Computed values

compound  case  method  remark  result
Si-Si bond-breaking attack of OH⁻(aq) on the SiF3-Si(SiH3)3 cluster model of silicon  3 further explicit waters, etchant at 1 mol/L, associative path  r²SCAN-D4/SMD//B3LYP-D4  this method missed its lab check; no saddle was found, so a constrained structure stands in for it; in ωB97M-V/SMD it lies below a neighboring minimum, so is no barrier from that side  Gibbs energy of the first transition state relative to the separated reactants (Si-O forms and H transfer, 25 °C) 33.1 kJ/mol
Si-Ge bond breaking by F⁻(aq) in SiGe modeled as a Si(GeH3)F2-GeH3 cluster  3 further explicit waters, etchant at 1 mol/L, associative path  r²SCAN-D4/SMD//B3LYP-D4  this method missed its lab check; no saddle was found, so a constrained structure stands in for it  Gibbs energy of the first transition state relative to the separated reactants (Si-F forms, 25 °C) 30.8 kJ/mol
the aqueous cleavage of the Ge-O bond of GeH2(GeH3)-OH (a cluster model of germanium) by HF2⁻  3 further explicit waters, etchant at 1 mol/L, associative path  ωB97M-V/C-PCM//B3LYP-D4  this method missed its lab check; no saddle was found, so a constrained structure stands in for it  Gibbs energy of the first transition state relative to the separated reactants (Ge-F forms and H transfer, 25 °C) 65.0 kJ/mol; Gibbs energy of the second transition state relative to the separated reactants (Ge-O breaks, 25 °C) 41.3 kJ/mol
Si(OH)3–OSiH3 + H3O⁺(aq) (Si–O acid hydrolysis, SiO2 cluster model)  1 further explicit water, etchant at 1 mol/L, associative path  DLPNO-CCSD(T)/CBS//B3LYP-D4 plus ωB97M-V/SMD solvation  this method missed its lab check; in ωB97M-V/SMD it lies below a neighboring minimum, so is no barrier from that side; with so few waters the separated reactants lie too high, so the etchant seems too reactive  Gibbs energy of the first transition state relative to the separated reactants (Si-O forms and H transfer, 25 °C) 75.1 kJ/mol; Gibbs energy of the second transition state relative to the separated reactants (Si-O breaks and H transfer, 25 °C) 79.4 kJ/mol
aqueous oxidation of the Si-H bond of Si(OSiH3)(SiH3)2-H (a cluster model of silicon's native oxide) by H2O2  3 further explicit waters, etchant at 1 mol/L, multistep oxidation  ωB97M-V/C-PCM//B3LYP-D4  this method missed its lab check; in ωB97M-V/SMD it lies below a neighboring minimum, so is no barrier from that side  Gibbs energy of the first transition state relative to the separated reactants (Si-O forms and 2 H transfers, 25 °C) 82.4 kJ/mol
the aqueous cleavage of the Ge-Si bond of Ge(OSiH3)3-SiH3 (a cluster model of SiGe under its native oxide) by OH⁻  3 further explicit waters, etchant at 1 mol/L, associative path  LC-ωPBE-D3(BJ)/SMD//B3LYP-D4  this method missed its lab check; in ωB97M-V/SMD it lies below a neighboring minimum, so is no barrier from that side  Gibbs energy of the first transition state relative to the separated reactants (Ge-O forms and H transfer, 25 °C) 40.8 kJ/mol
Si-O bond breaking by H2O in the water-solvated Si(OSiH3)3-OSiH3 cluster model of SiO2  3 further explicit waters, in pure water, associative path  PBE0-D3(BJ)/SMD//B3LYP-D4  this method missed its lab check; in ωB97M-V/SMD it lies below a neighboring minimum, so is no barrier from that side  Gibbs energy of the first transition state relative to the separated reactants (Si-O forms, 25 °C) 65.2 kJ/mol; Gibbs energy of the second transition state relative to the separated reactants (H transfer, 25 °C) 80.7 kJ/mol; Gibbs energy of the third transition state relative to the separated reactants (Si-O breaks and H transfer, 25 °C) 78.3 kJ/mol
aqueous cleavage of the Ge-Si bond of Ge(OSiH3)2(SiH3)-SiH3 (a cluster model of SiGe under its native oxide) by HF  3 further explicit waters, etchant at 1 mol/L, associative path  r²SCAN-D4/SMD//B3LYP-D4  this method missed its lab check; in ωB97M-V/SMD it lies below a neighboring minimum, so is no barrier from that side  Gibbs energy of the first transition state relative to the separated reactants (Ge-F forms and 2 H transfers, 25 °C) 34.3 kJ/mol
oxidation of the Ge–S bond in the GeS2 cluster model GeH2(OH)-SGeH3 by Br2 in aqueous solution  3 further explicit waters, etchant at 1 mol/L, multistep oxidation  LC-ωPBE-D3(BJ)/SMD//B3LYP-D4  this method missed its lab check; no saddle was found, so a constrained structure stands in for it; in ωB97M-V/SMD it lies below a neighboring minimum, so is no barrier from that side  Gibbs energy of the first transition state relative to the separated reactants (S-Br forms, 25 °C) 25.2 kJ/mol; Gibbs energy of the fourth transition state relative to the separated reactants (Br-Br breaks, 25 °C) -23.2 kJ/mol
Si-Cl cleavage by H2O(l) in SiH3-Cl  3 further explicit waters, in pure water, associative path  ωB97M-V/SMD//B3LYP-D4  this method missed its lab check; no saddle was found, so a constrained structure stands in for it  Gibbs energy of the first transition state relative to the separated reactants (Si-O forms, 25 °C) 20.7 kJ/mol
the aqueous cleavage of the Ge-O bond of Ge(OGeH3)(OH)2-OGeH3 (a cluster model of GeO2) by water  3 further explicit waters, in pure water, associative path  r²SCAN-D4/SMD//B3LYP-D4  this method missed its lab check; in ωB97M-V/SMD it lies below a neighboring minimum, so is no barrier from that side  Gibbs energy of the first transition state relative to the separated reactants (Ge-O forms, 25 °C) 28.5 kJ/mol; Gibbs energy of the second transition state relative to the separated reactants (2 H transfers, 25 °C) 40.1 kJ/mol; Gibbs energy of the third transition state relative to the separated reactants (H transfer, 25 °C) 42.8 kJ/mol
oxidation of the Si–Ge bond in the SiGe cluster model Si(OH)3-GeH3 by H2O2 in aqueous solution  3 further explicit waters, etchant at 1 mol/L, multistep oxidation  ωB97M-V/C-PCM//B3LYP-D4  this method missed its lab check; in ωB97M-V/SMD it lies below a neighboring minimum, so is no barrier from that side  Gibbs energy of the first transition state relative to the separated reactants (Si-O forms and H transfer, 25 °C) 72.9 kJ/mol